Simulation summary

Q: What does HSE06 give for NaCuI2Br6 in P-1?
A: The computed direct band gap is 0.57 eV, the computed energy gap including spin-orbit interaction is 0.36 eV and the computed minimum direct band gap with spin-orbit coupling is 0.52 eV.

Task: estimate the HSE06 result for KPaTiO5 in C2/c.
Answer: computed direct band gap 5.21 eV, computed energy gap including spin-orbit interaction 4.93 eV and computed minimum direct band gap with spin-orbit coupling 4.93 eV

Task: estimate the HSE06 result for C14H14N6O in Cc.
Answer: computed direct band gap 5.84 eV and computed energy gap including spin-orbit interaction 5.77 eV

Task: estimate the HSE06 result for KNa4F5 in C2/m.
Answer: computed direct band gap 8.41 eV and computed energy gap including spin-orbit interaction 8.39 eV

Q: What does HSE06 give for C4H8O2S2 in P2_1/c?
A: The computed direct band gap is 5.85 eV and the computed energy gap including spin-orbit interaction is 5.70 eV.

Q: What does HSE06 give for MgTi4Se8 in C2/m?
A: The computed direct band gap is 0.24 eV.

Task: estimate the HSE06 result for CaMg2TeO6 in R3.
Answer: computed direct band gap 5.27 eV, computed energy gap including spin-orbit interaction 5.00 eV and computed minimum direct band gap with spin-orbit coupling 5.26 eV

Q: What does HSE06 give for Cs3Au3Bi2 in R-3m?
A: The computed direct band gap is 1.76 eV, the computed energy gap including spin-orbit interaction is 1.31 eV and the computed minimum direct band gap with spin-orbit coupling is 1.78 eV.